crystal  symmetry  system  theory  remark  result
4H-CSi  -  interstitial Ni atom, 4H polytype, neutral, averaged over directions  r²SCAN + T-matrix and Boltzmann transport  this method missed its lab check  defect density required to reduce the lattice thermal conductivity by 10% at 300 K 2.4e+18 per cm³; defect density required to reduce the lattice thermal conductivity by 50% at 300 K 7.4e+19 per cm³
bixbyite In2O3  -  W-for-In substitution, C2-symmetric In site, charge +3, no free-carrier scattering  r²SCAN + T-matrix and Boltzmann transport  this method missed its lab check on dopants that give free carriers; the defect's scattering is probably a little low  defect density required to reduce the lattice thermal conductivity by 10% at 300 K 3.6e+19 per cm³; defect density required to reduce the lattice thermal conductivity by 50% at 300 K 7.3e+20 per cm³
bromellite (BeO)  -  interstitial H atom, charge -1, no free-carrier scattering, averaged over directions  PBEsol (partly with r²SCAN force constants) + T-matrix and Boltzmann transport  the same calculation in r2SCAN missed its lab check on dopants that give free carriers; the defect's scattering is probably a little low  defect density required to reduce the lattice thermal conductivity by 10% at 300 K 1e+19 per cm³; defect density required to reduce the lattice thermal conductivity by 50% at 300 K 1.4e+20 per cm³
rhombohedral GaInO4Zn  No. 160  Y-for-Zn substitution, ordered model, charge +1, no free-carrier scattering, averaged over directions  PBEsol (partly with r²SCAN force constants) + T-matrix and Boltzmann transport  the same calculation in r2SCAN missed its lab check on dopants that give free carriers; the defect's scattering is probably a little low; the real, disordered material conducts heat much less well  defect density required to reduce the lattice thermal conductivity by 10% at 300 K 4.9e+19 per cm³
diamond cubic Si  Fd-3m  F on Si's site, charge +1, F relaxed off the site, no free-carrier scattering  HSE06 (partly with r²SCAN force constants) + T-matrix and Boltzmann transport  the same calculation in r2SCAN missed its lab check on dopants that give free carriers; from a small supercell, whose images affect the defect strongly; rough, as an atom is too loosely held to be harmonic; rough, as it relaxed to another structure than r2SCAN's; that move may be an artifact of one k-point; rough, as its distortion may be an artifact of one k-point  defect density required to reduce the lattice thermal conductivity by 10% at 300 K 4.8e+17 per cm³; defect density required to reduce the lattice thermal conductivity by 50% at 300 K 1.2e+19 per cm³
C  Fd-3m  Nb on C's site, charge +1, Nb relaxed off the site, no free-carrier scattering  PBEsol (partly with r²SCAN force constants) + T-matrix and Boltzmann transport  the same calculation in r2SCAN missed its lab check on dopants that give free carriers; from a small supercell, whose images affect the defect strongly  defect density required to reduce the lattice thermal conductivity by 10% at 300 K 9.6e+17 per cm³; defect density required to reduce the lattice thermal conductivity by 50% at 300 K 1.4e+19 per cm³
c-BN  -  Si-for-N substitution, charge +2, 3 unpaired electrons, no free-carrier scattering  r²SCAN + T-matrix and Boltzmann transport  this method missed its lab check on dopants that give free carriers; the defect's scattering is probably a little low; leaves out scattering by the defect's spin or reorientation  defect density required to reduce the lattice thermal conductivity by 10% at 300 K 5.1e+18 per cm³; defect density required to reduce the lattice thermal conductivity by 50% at 300 K 9.8e+19 per cm³
α-Al2O3  No. 167  C-for-O substitution, charge -2, no free-carrier scattering, averaged over directions  HSE06 (partly with r²SCAN force constants) + T-matrix and Boltzmann transport  the same calculation in r2SCAN missed its lab check on dopants that give free carriers; the defect's scattering is probably a little low; the change in the bonds probably reaches beyond the atoms calculated  defect density required to reduce the lattice thermal conductivity by 10% at 300 K 6.7e+19 per cm³
w-AlN  -  Ta-for-Al substitution, neutral, 2 unpaired electrons, averaged over directions  HSE06 (partly with r²SCAN force constants) + T-matrix and Boltzmann transport  the same calculation in r2SCAN missed its lab check; leaves out scattering by the defect's spin or reorientation  defect density required to reduce the lattice thermal conductivity by 10% at 300 K 1.3e+18 per cm³; defect density required to reduce the lattice thermal conductivity by 50% at 300 K 3.2e+19 per cm³
zinc-blende InP  F-43m  H on P's site, neutral, H relaxed off the site, like an interstitial beside a vacancy  r²SCAN + T-matrix and Boltzmann transport  this method missed its lab check  defect density required to reduce the lattice thermal conductivity by 10% at 300 K 9.8e+17 per cm³; defect density required to reduce the lattice thermal conductivity by 50% at 300 K 1.8e+19 per cm³
β-N4Si3  -  Hf-for-Si substitution, neutral, averaged over directions  HSE06 (partly with r²SCAN force constants) + T-matrix and Boltzmann transport  the same calculation in r2SCAN missed its lab check; this method makes the pure crystal's conductivity far too high; a defect's relative effect may be much too large  defect density required to reduce the lattice thermal conductivity by 10% at 300 K 1.4e+18 per cm³; defect density required to reduce the lattice thermal conductivity by 50% at 300 K 2.6e+19 per cm³
zinc-blende GeSi  F-43m  Mg on Ge's site, ordered model, neutral, 2 unpaired electrons  PBEsol (partly with r²SCAN force constants) + T-matrix and Boltzmann transport  the same calculation in r2SCAN missed its lab check; leaves out scattering by the defect's spin or reorientation; the change in the bonds probably reaches beyond the atoms calculated; rough, as its electronic state depends on the k-points; the real, disordered material conducts heat much less well  defect density required to reduce the lattice thermal conductivity by 10% at 300 K 2.6e+18 per cm³; defect density required to reduce the lattice thermal conductivity by 50% at 300 K 4.1e+19 per cm³
monoclinic HfO2  -  C-for-O substitution, threefold O site, charge -2, no free-carrier scattering, averaged over directions  r²SCAN + T-matrix and Boltzmann transport  this method missed its lab check on dopants that give free carriers; the defect's scattering is probably a little low; the host's anharmonic force constants fit less well than usual  defect density required to reduce the lattice thermal conductivity by 10% at 300 K 5.9e+19 per cm³
wurtzite GaN  No. 186  interstitial Ni atom, charge +2, 2 unpaired electrons, no free-carrier scattering, averaged over directions  PBEsol (partly with r²SCAN force constants) + T-matrix and Boltzmann transport  the same calculation in r2SCAN missed its lab check on dopants that give free carriers; the defect's scattering is probably a little low; leaves out scattering by the defect's spin or reorientation  defect density required to reduce the lattice thermal conductivity by 10% at 300 K 5.5e+18 per cm³; defect density required to reduce the lattice thermal conductivity by 50% at 300 K 8.3e+19 per cm³
monoclinic Ga2O3  -  Cu-for-Ga substitution, octahedral Ga site, neutral, 2 unpaired electrons, averaged over directions  r²SCAN + T-matrix and Boltzmann transport  this method missed its lab check; leaves out scattering by the defect's spin or reorientation  defect density required to reduce the lattice thermal conductivity by 10% at 300 K 4.9e+20 per cm³
MgO  Fm-3m  Er on Mg's site, charge +1, no free-carrier scattering  PBEsol (partly with r²SCAN force constants) + T-matrix and Boltzmann transport  the same calculation in r2SCAN missed its lab check on dopants that give free carriers; the defect's scattering is probably a little low  defect density required to reduce the lattice thermal conductivity by 10% at 300 K 1.7e+19 per cm³; defect density required to reduce the lattice thermal conductivity by 50% at 300 K 2.5e+20 per cm³